Calculated properties

Formula	Symmetry	Theory	Result
La2MoO6	P21/c	DFT (r2SCAN)	⟨V_Bader⟩(La) 18.5 Å3; ⟨V_Bader⟩(Mo) 8.2 Å3; ⟨V_Bader⟩(O) 14.9 Å3
monoclinic Nb1 O4 Rh1	C2/m, no. 12	r²SCAN shifted to the HSE06 gap	calculated absorption onset relative to the band gap 0.12 eV; direct absorption edge (α = 10 μm⁻¹) 2.74 eV; direct absorption coefficient at 589 nm 0.00 per μm; ideal PCE at 0.5 μm absorber thickness (direct transitions only) 9.0 %